Simulation summary

Sn3S4Se2, atomically thin sheet by PBE (remark: doubtful) => ionization energy 6.26 eV
Sn3Se5S, atomically thin sheet, in-plane ε_xx = ε_yy = +2% by LDA => ionization energy 6.54 eV
InGaSeTe, sheet by rSCAN (remark: doubtful) => ionization energy 5.34 eV
molybdenum(IV) selenide, atomically thin sheet by revPBE => ionization energy 5.24 eV
ScSbSe2Te, atomically thin sheet by HSE06 (remark: doubtful) => ionization energy 4.90 eV
InSbTe3, atomically thin sheet, uniaxial strain of +2% parallel to the shortest primitive vector, no Poisson relaxation by PBE (remark: doubtful) => ionization energy 5.00 eV
HSnPO3, atomically thin sheet by PBEsol => ionization energy 6.08 eV
PtPdSe2S2, atomically thin sheet, uniaxially strained by +1% along a shortest lattice vector by PW91 (remark: doubtful) => ionization energy 5.79 eV